Calculated properties

With hybrid DFT (HSE06), we obtain for V_O defect in the interface region of a-SiO2 on a-InGaZnO4, interface model 2 (z = 0.5 Å into amorphous InGaZnO4, with z = 0 at interface 1) (remark: one site in one model; shallow levels aren't counted; includes a wider rearrangement of the stack; a lower structure may be missing) a stable charge across the gap of amorphous InGaZnO4 of 2 e.
Calculations on W_Ga point defect close to the interface of amorphous Al2O3 on amorphous InGaZnO4 (z = 0.5 Å into amorphous InGaZnO4, with z = 0 at interface 1) with DFT (r2SCAN) (remark: one site in one model; shallow levels aren't counted; includes a wider rearrangement of the stack) yield a stable charge across the gap of amorphous InGaZnO4 of 3 e.
With TASK, we obtain for V_O with 2 added H near the a-HfO2/a-InGaZnO4 interface (z = 0.0 Å into amorphous HfO2, with z = 0 at interface 1) (remark: one site in one model; shallow levels aren't counted; the passivant doesn't stay bonded at the defect; includes a wider rearrangement of the stack; its depth differs with its charge) a stable charge across the gap of amorphous InGaZnO4 of 4 e.